First-principles data

[ωB97M-V/SMD//B3LYP-D4] aqueous cleavage of the Si-Si bond of SiF3-SiH2CH3 (a cluster model of carbon-doped silicon) by F⁻, explicit solvation by 3 further H2O, 1 mol dm⁻³ etchant, by an associative mechanism (remark: this method missed its lab check; no saddle was found, so a constrained structure stands in for it): electronic energy of the Si–F bond-forming first transition state with respect to the separated reactants = -27.8 kJ/mol
[r²SCAN+rVV10] O2 adsorbed on a bare amorphous HfO2 slab, molecular adsorption, coverage 0.84 nm⁻² (remark: one small patch, and a learned potential made the glass): minimum O-Hf distance between adsorbate O and surface Hf = 2.46 angstrom, largest O-O bond length change upon adsorption = 0.002 angstrom
[r2SCAN] monoclinic zirconia, Ge on the Zr site complexed with La on the Zr site, charge -1, atom: O with 1 Ge at 1.83 Å, 1 Zr at 2.14 Å and 1 La at 2.34 Å, 1.8 Å from the defect: ground-state partial charge on oxygen from Bader analysis = -1.32 e, Δq_Bader(O) relative to the pristine bulk = -0.02 e
[HSE06] monoclinic gallium oxide, Be on the Ga site complexed with a vacant O site, ground-state configuration in each charge state (remark: not checked against measurements): relaxation volume for q = -1, E_F at the VBM = -2.4 Å³, ΔV_rel (q = -1, E_F = E_C) = -9.8 Å³, formation energy shift per percent of tensile biaxial (001) strain, q = -1, at E_F = E_V = 84 meV/%, formation energy strain slope, uniaxial tension ∥ [100], q = -1, E_F − E_VBM = 0 = -71 meV/%
[r²SCAN+rVV10] Si(110) with a single hydrogen atom chemisorbed on each first-layer silicon atom, etch step (*Si)(*SiH)2SiF + HF(g) + H2O(g) → (*Si)(*SiH)SiF2 + *SiH2 + H2O(g) (HF breaking the Si-Si chain bond, with H2O as the proton's relay), cell area 1.25 nm² (remark: its k-points omit Γ, so the gap may be too wide): vacuum-aligned HOMO level of the starting slab = -5.45 eV, slab conduction band minimum (CBM) including surface states, relative to vacuum, before reaction = -3.37 eV, top of the slab's occupied states relative to vacuum at the end of the step, with any evolved gas removed = -5.50 eV
[r²SCAN+rVV10] hydroxylated α-cristobalite SiO2(101) (single silanols, 4.9 OH/nm²), band of the Si-O stretch of O bonded to Hf and Si (mixed with the Hf-O stretch of O bonded to Hf and Si; one mode per cell) at the reacting site before the step Hf-O-H* + ZrCl4 → Hf-O-ZrCl3* + HCl (earlier: HfCl4 binds at O-H and loses Cl as HCl, then H2O replaces the grafted group's Cl with OH, releasing HCl (three times)), 1.6 nm² surface cell (remark: not checked against measurements): IR band intensity per simulation cell (electric field along the surface normal) = 490 km/mol
[r2SCAN] amorphous gallium-zinc oxide (1:2 Ga:Zn), O atom (neighbours Zn at 1.95 Å (which has 3 O), Zn at 1.96 Å (4 O), Zn at 1.98 Å (5 O), Zn at 1.99 Å (4 O); 2.65 Å from the defect) at an O vacancy (charge 0; the missing O was bonded to 1 Ga and 3 Zn; nearest metals Zn at 1.4 Å, Ga at 1.7 Å, Zn at 1.9 Å, Zn at 2.4 Å and Zn at 3.4 Å) (remark: not checked against measurements; a learned potential made the glass; with the core hole its sign may differ): initial-state O 1s binding energy relative to the average for oxygen in the defect-free film = -0.32 eV, ΔE_B(O 1s, initial state) with respect to the same site in the defect-free cell = 0.38 eV
[TASK on r²SCAN geometries] 3C-SiC (F-43m) with Zn on 1.56% of the C sites (7.6×10²⁰ cm⁻³), periodic array of neutral dopants, at the undoped r2SCAN lattice, no spin-orbit coupling (remark: not checked against measurements): shift due to doping of the lowest-lying minority-spin state of the split conduction band minimum (CBM) = -0.031 eV, spectral weight, lowest split CBM level (minority spin) = 32 %, doping-induced shift of the second-lowest level of the split conduction band edge (minority spin) = 0.090 eV, spectral weight of the second-lowest minority-spin level derived from the conduction-band edge = 65 %
[ωB97M-V/SMD//B3LYP-D4] breaking of the silicon-hydrogen bond in SiH(GeH3)(OH)-H (a molecular model of SiGe) by the F⁻ ion in water, explicit solvation by 3 further H2O, 1 mol dm⁻³ etchant, by an associative mechanism (remark: this method missed its lab check; no saddle was found, so a constrained structure stands in for it): electronic energy of the Si–F bond-forming first transition state with respect to the separated reactants = -17.3 kJ/mol, relative electronic energy of TS2 (Si-H scission, separated reactants as zero) = 21.9 kJ/mol
[transition-state theory on RPBE] single Zn adatom at an A step (with a square microfacet) of Ni(111) (remark: the same calculation in r2SCAN+rVV10 missed its lab check on barriers): hopping rate per path for step descent at 25 °C = 4.4e+08 s⁻¹, hopping rate per path for step descent at 100 °C = 2.3e+09 s⁻¹, hopping rate per path for step descent at 250 °C = 1.6e+10 s⁻¹, hopping rate per path for step descent at 400 °C = 4.5e+10 s⁻¹
[HSE06 ΔSCF] amorphous Al2O3/amorphous InGaZnO4 heterostructure, O atom (bonded to 4 Al at 1.84 to 2.15 Å; 2.8 Å from the defect's centre; 3.2 Å into the amorphous Al2O3 from the interface) at In on Al's site (charge 0; 1.4 Å into the amorphous Al2O3 from the interface) in a stack (remark: atoms' shifts narrowly missed their lab check; one small model of the interface; includes a wider rearrangement of the stack; atoms move off their sites): ΔBE(O 1s) vs. the interior mean of defect-free amorphous Al2O3 = 0.59 eV
[LAK ΔSCF on r²SCAN geometries] W(110)/amorphous Al2O3/W(110) with an excess of 6.2 O atoms nm⁻², O atom (bonded to 3 Al at 1.73 to 1.82 Å; 2.8 Å from the defect's centre; 3.3 Å into the amorphous Al2O3 from the electrode's outer plane) at N on O's site (1.2 Å outside the electrode's outer plane) in a stack (remark: atoms' shifts narrowly missed their lab check; one small model of the interface; the stack has a lower, rebuilt form): O 1s core-level shift relative to the same atom in the defect-free structure = -0.19 eV
[LDA] Zr-doped wurtzite AlN with Zr on 6.25% of cation sites and charge-compensating vacancies on 2.08% of cation sites, ε = +1% (biaxial), (0001) film, Al44Zr3N48 SQS supercell, collective wurtzite-to-wurtzite inversion via the layered-hexagonal geometry (remark: the same calculation in r2SCAN+rVV10 missed its lab check; real films switch at far lower fields): forward-switching intrinsic E_c, from the steepest gradient of the energy–polarization path = 24.0 MV/cm, intrinsic coercive field from the maximum slope of the switching path, backward = 24.1 MV/cm
[ωB97M-V//r²SCAN+rVV10] hydrogen-covered AlN(000-1), reaction Mg(C5H5)2(g) + H* → MgC5H5* + C5H6(g) (exchange with a surface group; the molecule's C atom bonds to the surface group's H atom, and the rest of the molecule stays on the surface) at a surface N atom, three-quarters of the surface atoms H-terminated, A = 1.00 nm² per cell (remark: not checked against measurements): E_ads before reaction (negative = bound) = -1.09 eV, reaction energy excluding product desorption (separated reactants to adsorbed products) = -0.76 eV, product desorption energy = 0.66 eV
[RPBE//r²SCAN+rVV10] CuCl2 (001) surface, reaction Cu(SMe2)2* + 2 Cl* → Cu vacancy + CuCl2(SMe2)2(g) at a top Cu atom (originally bonded to 4 Cl), 1.67 nm² supercell (remark: not checked against measurements; a lower magnetic state may exist; a state may be metastable; its electronic state is in doubt): energy change on desorption of the etch product = -0.28 eV
[r²SCAN+rVV10 with HSE06 band edges] 3R-molybdenum disulfide, Pt on the Mo site: highest thermodynamically stable charge state = 1 e